Simulation summary

the aqueous cleavage of the Si-O bond of Si(OH)3-OAs(OH)2 (a cluster model of arsenic-doped oxide) by water, 3 further explicit waters, in pure water, an alternative to the lowest path found, associative path
functional: r2SCAN-D4/SMD//B3LYP-D4
remark: this method missed its lab check
Δ‡G at 25 °C (greatest increase from the reactants or any preceding local minimum): 71.7 kJ/mol

Si-H cleavage by H2O(l) in Si(OH)₃-H, associative route in pure H₂O, 3 explicit waters in addition to the reactants
functional: ωB97M-V/C-PCM//B3LYP-D4
remark: this method missed its lab check
Δ‡G at 25 °C (greatest increase from the reactants or any preceding local minimum): 109.5 kJ/mol
log10 of the pseudo-first-order Eyring rate constant per bond in s⁻¹ at 25 °C in pure water: -6.4

the aqueous cleavage of the Si-N bond of Si(NH2)(OH)2-NH2 (a cluster model of silicon nitride) by H3PO4, 3 further explicit waters, etchant at 1 mol/L, associative path
functional: LC-ωPBE-D3(BJ)/SMD//B3LYP-D4
remark: this method missed its lab check; ωB97M-V's Si-N barriers are far below those from measured etch rates
Δ‡G at 25 °C (greatest increase from the reactants or any preceding local minimum): 40.3 kJ/mol
log10 of the per-bond transition state theory rate in s⁻¹ at 25 °C in 1 M etchant: 5.7

aqueous-phase Ge–Ge cleavage reaction of Ge(GeH₃)₂(OH)-GeH₃ (a cluster model for Ge) with HF, plus 3 explicit H2O, etchant conc. 1 M, proceeding directly with no adduct on a path other than the lowest found
functional: ωB97M-V/C-PCM//B3LYP-D4
remark: this method missed its lab check; rough, as a constrained structure stands in for a saddle; ωB97M-V's barriers for Ge and SiGe are far above those from measured etch rates
Δ‡G at 25 °C (greatest increase from the reactants or any preceding local minimum): 163.0 kJ/mol

the aqueous cleavage of the Ge-Ge bond of Ge(GeH3)2F-GeH3 (a cluster model of germanium) by water, 3 further explicit waters, in pure water, direct path with no adduct
functional: LC-ωPBE-D3(BJ)/SMD//B3LYP-D4
remark: this method missed its lab check; a lower path may exist; ωB97M-V's barriers for Ge and SiGe are far above those from measured etch rates
Δ‡G at 25 °C (greatest increase from the reactants or any preceding local minimum): 165.3 kJ/mol
log10 of the pseudo-first-order Eyring rate constant per bond in s⁻¹ at 25 °C in pure water: -16.2

the aqueous oxidation of the Si-Si bond of SiH3-SiH3 (a cluster model of silicon) by HO2⁻, 3 further explicit waters, etchant at 1 mol/L, multistep oxidation
functional: LC-ωPBE-D3(BJ)/SMD//B3LYP-D4
remark: this method missed its lab check
Δ‡G at 25 °C (greatest increase from the reactants or any preceding local minimum): 73.3 kJ/mol
log10 of the per-bond transition state theory rate in s⁻¹ at 25 °C in 1 M etchant: 0.0

the aqueous cleavage of the Si-N bond of Si(NHSiH3)(NH2)2-NHSiH3 (a cluster model of silicon nitride) by HF, 3 further explicit waters, etchant at 1 mol/L, an alternative to the lowest path found, associative path
functional: ωB97M-V/SMD//B3LYP-D4
remark: this method missed its lab check; ωB97M-V's Si-N barriers are far below those from measured etch rates
Δ‡G at 25 °C (greatest increase from the reactants or any preceding local minimum): 67.7 kJ/mol

the aqueous cleavage of the Si-O bond of Si(OSiH3)2(NH2)-OSiH3 (a cluster model of silicon oxynitride) by HF, 3 further explicit waters, etchant at 1 mol/L, associative path
functional: PBE0-D3(BJ)/SMD//B3LYP-D4
remark: this method missed its lab check; probably overstates the barrier, as another protonated group would leave first
Δ‡G at 25 °C (greatest increase from the reactants or any preceding local minimum): 41.7 kJ/mol
log10 of the per-bond transition state theory rate in s⁻¹ at 25 °C in 1 M etchant: 5.5

breaking of the Si-O bond in a cluster model of SiO₂, Si(OH)₃-OSiH₃, on reaction with F⁻ in the aqueous phase, with 3 extra explicit water molecules and 1 M etchant, via an associative route
functional: DLPNO-CCSD(T)/CBS//B3LYP-D4 plus ωB97M-V/SMD solvation
remark: this method missed its lab check
Δ‡G at 25 °C (greatest increase from the reactants or any preceding local minimum): 59.6 kJ/mol
log10 of the per-bond transition state theory rate in s⁻¹ at 25 °C in 1 M etchant: 2.3

the aqueous cleavage of the Ge-N bond of Ge(OH)3-NHGe(OH)3 (a cluster model of the oxidised surface of a nitride of Ge) by H2O2 (keeping its O-O bond), 3 further explicit waters, etchant at 1 mol/L, an alternative to the lowest path found, associative path
functional: r2SCAN-D4/SMD//B3LYP-D4
remark: this method missed its lab check
Δ‡G at 25 °C (greatest increase from the reactants or any preceding local minimum): 33.2 kJ/mol

aqueous-phase scission of the silicon–nitrogen bond in Si(CH₃)₂(NH₂)-NHSiH₃ (a molecular model for SiCN) by the HF₂⁻ ion, plus 3 explicit H2O, etchant conc. 1 M, proceeding associatively on a path other than the lowest found
functional: ωB97M-V/C-PCM//B3LYP-D4
remark: this method missed its lab check; ωB97M-V's Si-N barriers are far below those from measured etch rates
Δ‡G at 25 °C (greatest increase from the reactants or any preceding local minimum): 97.3 kJ/mol

aqueous-phase hydrolysis of the In-P linkage by water in the In(OH)₂(H₂O)-PH₂ cluster representing InP, no further explicit waters, etchant at 1 mol/L, hydrolysis
functional: PBE0-D3(BJ)/SMD//B3LYP-D4
remark: this method missed its lab check; a lower path may exist; the metal has fewer neighbors than in many solids, so may react far more easily than its film; the metal may hold too few waters; ωB97M-V's barriers on metals are below measured ones
Δ‡G at 25 °C (greatest increase from the reactants or any preceding local minimum): 125.7 kJ/mol
log10 of the pseudo-first-order Eyring rate constant per bond in s⁻¹ at 25 °C in pure water: -9.2

the aqueous cleavage of the Si-Si bond of Si(OH)3-SiH3 (a cluster model of silicon) by water (helped by ethylenediamine), 3 further explicit waters, etchant at 1 mol/L, an alternative to the lowest path found, associative path
functional: r2SCAN-D4/SMD//B3LYP-D4
remark: this method missed its lab check
Δ‡G at 25 °C (greatest increase from the reactants or any preceding local minimum): 54.0 kJ/mol

the aqueous cleavage of the Si-Si bond of SiH2(SiH3)-SiH3 (a cluster model of silicon) by water (helped by F⁻), 3 further explicit waters, etchant at 1 mol/L, direct path with no adduct
functional: DLPNO-CCSD(T)/CBS//B3LYP-D4 plus ωB97M-V/SMD solvation
remark: this method missed its lab check; rough, as its top isn't a saddle
Δ‡G at 25 °C (greatest increase from the reactants or any preceding local minimum): 120.9 kJ/mol
log10 of the per-bond transition state theory rate in s⁻¹ at 25 °C in 1 M etchant: -8.4

aqueous cleavage of the Si-O bond of SiF2-O in the ring SiF2O(SiH2O) (a cluster model of strained SiO2) by water, associative route in pure H₂O, 3 explicit waters in addition to the reactants
functional: DLPNO-CCSD(T)/CBS//B3LYP-D4 plus ωB97M-V/SMD solvation
remark: this method missed its lab check; rough, as its top isn't a saddle
Δ‡G at 25 °C (greatest increase from the reactants or any preceding local minimum): 27.4 kJ/mol
log10 of the pseudo-first-order Eyring rate constant per bond in s⁻¹ at 25 °C in pure water: 8.0

Si(NH₂)₃-NH₂ + H₃PO₄ reaction in water (Si–N bond breaking, silicon nitride cluster model), plus 3 explicit H2O, etchant conc. 1 M, proceeding associatively on a path other than the lowest found
functional: LC-ωPBE-D3(BJ)/SMD//B3LYP-D4
remark: this method missed its lab check; ωB97M-V's Si-N barriers are far below those from measured etch rates
Δ‡G at 25 °C (greatest increase from the reactants or any preceding local minimum): 49.3 kJ/mol